First-principles data

PBEsol+DMFT at 600 K with a fixed double counting, paramagnetic predicts that ScMnBe4 (F-43m) (double counting: fixed, kelvin: 600) has a charge gap of the paramagnetic DMFT solution of 0.0 eV, a max. long-lived local moment m$_z$ (DMFT, PM phase) of 2.2 μB and a largest instantaneous local magnetic moment along one axis from DMFT of 2.67 μB. PBEsol+DMFT at 600 K with a fixed double counting, paramagnetic predicts that Lu$_5$Mn$_6$C$_9$ (I-43m) (double counting: fixed, kelvin: 600) has a charge gap of the paramagnetic DMFT solution of 0.0 eV, a DMFT mass enhancement of 1.3, a DMFT Sommerfeld coefficient per mole of formula units of 18.6 mJ/(mol K²), a max. long-lived local moment m$_z$ (DMFT, PM phase) of 0.3 μB and a largest instantaneous local magnetic moment along one axis from DMFT of 1.97 μB.